DFT-r2SCAN gives La2AuO4 (Cmce) a visible light transmittance of a 10 nm film of 82 %, a width of the photon-energy range with hyperbolic dispersion of 1.14 eV and an interband ε2 averaged over 800–2500 nm of 0.04.
DFT-r2SCAN predicts that monoclinic BaSrCaAu2 (C2/m) has a visible light transmittance of a 10 nm film of 52 %, a width of the photon-energy range with hyperbolic dispersion of 0.00 eV and an interband ε2 averaged over 800–2500 nm of 33.